First-principles data

1. monoclinic ordered Ta0.5Nb0.5Os4 (#5): a learned potential, quasi-harmonic to first order, on a structure that the potential relaxed and DFT didn't mean linear thermal expansion at 300 K by a learned potential 5.0 10⁻⁶/K, mean linear thermal expansion from 300 to 1000 K by a learned potential 5.2 10⁻⁶/K, mean Grüneisen parameter at 300 K by a learned potential 1.97, thermal pressure coefficient at 300 K by a learned potential 5.29 MPa/K
2. tetragonal ZrHf2O6 (#136): a learned potential, quasi-harmonic to first order, on a structure that the potential relaxed and DFT didn't mean linear thermal expansion at 300 K by a learned potential 2.4 10⁻⁶/K, mean linear thermal expansion from 300 to 1000 K by a learned potential 3.4 10⁻⁶/K, mean Grüneisen parameter at 300 K by a learned potential 0.62, thermal pressure coefficient at 300 K by a learned potential 1.56 MPa/K, thermal expansion along a at 300 K by a learned potential 1.1 10⁻⁶/K, thermal expansion along b at 300 K by a learned potential 1.1 10⁻⁶/K
3. hexagonal OsRe4WC3 (#186): a learned potential, quasi-harmonic to first order, on a structure that the potential relaxed and DFT didn't mean linear thermal expansion at 300 K by a learned potential 3.9 10⁻⁶/K, mean linear thermal expansion from 300 to 1000 K by a learned potential 4.6 10⁻⁶/K, mean Grüneisen parameter at 300 K by a learned potential 1.68, thermal pressure coefficient at 300 K by a learned potential 4.73 MPa/K, thermal expansion along a at 300 K by a learned potential 3.6 10⁻⁶/K, thermal expansion along b at 300 K by a learned potential 3.6 10⁻⁶/K
4. tetragonal GaHf2Sb3 (#115): a learned potential, quasi-harmonic to first order, on a structure that the potential relaxed and DFT didn't mean linear thermal expansion at 300 K by a learned potential 10.9 10⁻⁶/K, mean linear thermal expansion from 300 to 1000 K by a learned potential 11.2 10⁻⁶/K, mean Grüneisen parameter at 300 K by a learned potential 1.83, thermal pressure coefficient at 300 K by a learned potential 3.35 MPa/K, thermal expansion along a at 300 K by a learned potential 12.7 10⁻⁶/K, thermal expansion along b at 300 K by a learned potential 12.7 10⁻⁶/K